formula; symmetry; system; method; remark; surface energy γ [J m-2]
germanium oxide (GeO2); #62; (100) surface, t_film = 4.8 Å; MACE-MPA-0+D3(BJ) (machine-learned potential); -; 1.1
(10-11)-oriented BaMg2P2O8 surface; #147; t_film = 4.0 Å; r2SCAN+D3(BJ)-ATM; doubtful: it includes the strain energy of another functional's geometry; 0.6
(10-11)-oriented WRh3 surface; #194; t_film = 15.9 Å; r2SCAN; -; 3.1
(100)-oriented CsAgBiCl6 surface; #5; t_film = 3.6 Å; r2SCAN; -; 0.2
TiMoSi4; C2/m; (100) surface, 13.5 Å film; r2SCAN; -; 1.3
(0001)-oriented Pt7Au2 surface; #162; t_film = 20.6 Å; vdW-DF-C09; doubtful: it includes the strain energy of another functional's geometry; 2.2
(11-20)-oriented KMnVF6 surface; #149; t_film = 8.2 Å; r2SCAN+rVV10; doubtful: it includes the strain energy of another functional's geometry; 0.5
(110)-oriented Ba3Zn4Ge2 surface; #12; t_film = 16.5 Å; PBEsol; -; 0.8
Mg5In; Amm2; (100) surface, 8.1 Å film; SevenNet-0 (machine-learned potential); -; 0.6
(10-10)-oriented Pt2NiAl4 surface; #166; t_film = 3.6 Å; LDA; doubtful: it includes the strain energy of another functional's geometry; 2.1
(110)-oriented TaIrZn2 surface; #216; t_film = 8.7 Å; HISS; doubtful: it includes the strain energy of another functional's geometry; 2.2
(110)-oriented ordered CoGa0.2Al0.8 surface; #123; t_film = 8.0 Å; HSE06; doubtful: it includes the strain energy of another functional's geometry; 2.4
(11-20)-oriented Sr2NiCuP2 surface; #187; t_film = 9.9 Å; HSE06; doubtful: it includes the strain energy of another functional's geometry; 1.0
(110)-oriented MnRuNiGa surface; #216; t_film = 8.3 Å; MACE-MPA-0 (machine-learned potential); -; 1.7
(100)-oriented MgTi2Ga2 surface; #127; t_film = 10.4 Å; r2SCAN; -; 1.9
(110)-oriented FeZn2 surface; #139; t_film = 3.6 Å; MACE-MPA-0 (machine-learned potential); -; 1.2